Calculated properties

ZrPdZn11 intermetallic (#2), neutral Zn vacancy (next to 2 Pd and 8 Zn), 26-atom cell, from the pure elements | PET-OMAD-S (machine-learned potential) | formation energy: 1.0 eV
SiGe (#146), neutral H in an interstitial position, 48-atom cell, Si-rich | r2SCAN (remark: doubtful) | formation energy: 1.4 eV
Pt7Ni5 intermetallic (#10), neutral Ni antisite on the Pt site (next to 7 Ni and 5 Pt), 24-atom cell, Pt-rich | PBEsol (remark: doubtful: it relaxed to a cell whose proportions differ from the given one's by over 8%) | formation energy: 0.3 eV
magnesium cadmium zinc oxide Mg3Cd4ZnO8 (#25), neutral Mg vacancy (site 2 of 2), 32-atom cell, from the pure elements | N12 (remark: doubtful: it includes the strain energy of another functional's geometry) | formation energy: 7.1 eV
Hf3TiIr12 intermetallic (#123), neutral C in an interstitial position, 32-atom cell, from the pure elements | r2SCAN (remark: doubtful) | formation energy: 0.1 eV
Sc2TiPt9 (P4/mmm), neutral Sc vacancy, 24-atom cell, from the pure elements | BEEF-vdW (remark: doubtful: it includes the strain energy of another functional's geometry) | formation energy: 4.7 eV
Sn2GeSi5 (#156), neutral native Si interstitial, 64-atom cell, from the pure elements | LDA (remark: doubtful: it includes the strain energy of another functional's geometry) | formation energy: 1.9 eV
AcZn2PN4 (I-42m), neutral He interstitial, 32-atom cell, from the pure elements | N12 (remark: doubtful: it includes the strain energy of another functional's geometry) | formation energy: 1.9 eV
CaLaPt4 intermetallic (#216), neutral Pt vacancy, 24-atom cell, from the pure elements | MS1 (remark: doubtful: it includes the strain energy of another functional's geometry) | formation energy: 2.8 eV
CdAt3 (C2), neutral At vacancy (site 2 of 4), 32-atom cell, Cd-rich | HSE06 (remark: doubtful: it includes the strain energy of another functional's geometry) | formation energy: 0.6 eV
tin germanide SnGe13 (#1), neutral native Ge interstitial, 28-atom cell, Sn-rich | optB88-vdW (remark: doubtful: it includes the strain energy of another functional's geometry) | formation energy: 4.0 eV
HfZrGe2As2 (#99), neutral Xe in an interstitial position, 24-atom cell, from the pure elements | HSE06 (remark: doubtful: it includes the strain energy of another functional's geometry) | formation energy: 8.5 eV
SnGe4SiN8 (#216), neutral N vacancy (next to 3 Ge and 1 Sn), 28-atom cell, from the pure elements | MACE-MPA-0 (machine-learned potential) | formation energy: 1.2 eV
Hf2ZrAgN (P4/mmm), neutral Ag vacancy, 30-atom cell, from the pure elements | PBEsol | formation energy: 2.8 eV
Zr2Pt9Sn intermetallic (#123), neutral Sn antisite on the Pt site (site 2 of 4), 24-atom cell, from the pure elements | MACE-MPA-0 (machine-learned potential) | formation energy: 1.6 eV
TiRh2Al8 intermetallic (#71), neutral Al vacancy (next to 8 Al, 2 Rh and 2 Ti), 33-atom cell, from the pure elements | PET-MAD-S 1.6 (machine-learned potential) | formation energy: 1.4 eV
Ti2SbS (R3m), neutral O interstitial, 52-atom cell, from the pure elements | SevenNet-0 (machine-learned potential) | formation energy: -2.4 eV
calcium nickel silicide CaNiSi3 (#107), neutral Ca vacancy, 25-atom cell, from the pure elements | r2SCAN | formation energy: 3.2 eV
Ir8Pt intermetallic (#139), neutral Ir vacancy (next to 11 Ir and 1 Pt), 27-atom cell, Ir-rich | r2SCAN+D3(BJ) | formation energy: 1.8 eV
potassium copper arsenide K3Cu3As2 (#166), neutral Cu vacancy, 32-atom cell, from the pure elements | PBEsol | formation energy: 0.8 eV
SiBi3O7 (#173), neutral O vacancy (3-fold site), 44-atom cell, from the pure elements | HSE06 (remark: doubtful: it includes the strain energy of another functional's geometry) | formation energy: -1.5 eV
IrPd7 intermetallic (#225), neutral Pd vacancy (next to 2 Ir and 10 Pd), 32-atom cell, Ir-rich | PBEsol | formation energy: 1.6 eV
SrIrCuZn (R3m), neutral Sr vacancy, 32-atom cell, from the pure elements | r2SCAN+SOC (remark: doubtful: it includes the strain energy of another functional's geometry) | formation energy: 3.2 eV
cesium potassium antimonide CsKSb3 (#69), neutral Sb vacancy (8-fold site), 30-atom cell, from the pure elements | PBEsol | formation energy: 1.0 eV
B4PAsSb2 (#121), neutral As antisite on the P site, 40-atom cell, from the pure elements | r2SCAN+D3(BJ) (remark: doubtful: it includes the strain energy of another functional's geometry) | formation energy: 0.6 eV
lanthanum iridium palladium telluride La4IrPdTe2 (#10), neutral Pd antisite on the Te site (site 2 of 2), 32-atom cell, from the pure elements | r2SCAN | formation energy: 2.8 eV
CaZn (Cmcm), neutral Ca interstitial, 24-atom cell, Ca-rich | HSE06 (remark: doubtful: it includes the strain energy of another functional's geometry) | formation energy: 2.1 eV
lithium uranium molybdenum oxide Li2UMo2O10 (#2), neutral O vacancy (site 1 of 5), 30-atom cell, from the pure elements | MS0 (remark: doubtful: it includes the strain energy of another functional's geometry) | formation energy: 5.0 eV
Ge5Si7 (#115), neutral Si vacancy (site 3 of 4), 48-atom cell, Ge-rich | PBEsol | formation energy: 2.9 eV
Co4Ni3 intermetallic (#176), neutral Ni antisite on the Co site (next to 7 Co and 5 Ni), 28-atom cell, Ni-rich | PBEsol | formation energy: 0.0 eV
SnSi2N4 (#9), neutral Li in an interstitial position, 28-atom cell, from the pure elements | LAK (remark: doubtful: it includes the strain energy of another functional's geometry) | formation energy: 2.1 eV
Ni2AuSn2 intermetallic (#156), neutral Ni antisite on the Au site, 30-atom cell, from the pure elements | r2SCAN+rVV10 | formation energy: 0.1 eV